Simulation summary

## AlNi6Zr (P4/mmm), (110)-plane biaxial strain: -3%
EAM (force field) results
strain energy E_s: 16.57 meV atom⁻¹
mean in-plane stress σ_∥ (positive = tensile): -7.265 GPa